## 4H-SiC in P6<sub>3</sub>mc, no. 186, F<sub>i</sub>–Be<sub>Si</sub> center, 4H polytype, charge -1, C1 symmetry, atom: the defect's Be, with 1 F and 3 C as neighbours
r2SCAN results
single-atom spring constant k<sub>max</sub> along the stiffest direction with all other atoms clamped: 19.1 eV/Å²
on-site force constant along the intermediate principal axis (all other atoms fixed): 12.0 eV/Å²
smallest eigenvalue of the on-site force-constant matrix with all other atoms held fixed: 9.70 eV/Å²

## Si, Te<sub>Si</sub>–S<sub>Si</sub> center, charge 0, C3v symmetry, atom: the defect's S, with 3 Si as neighbours
r2SCAN results
remark: a nearby empty level may soften the modes too much
single-atom spring constant k<sub>max</sub> along the stiffest direction with all other atoms clamped: 8.63 eV/Å²
on-site force constant along the intermediate principal axis (all other atoms fixed): 8.47 eV/Å²
smallest eigenvalue of the on-site force-constant matrix with all other atoms held fixed: 3.84 eV/Å²